DFT results

PBEsol gives In2Si in C2/m, no. 12 a mean distance from the Si site to its 12 nearest neighbours of 3.071 Å.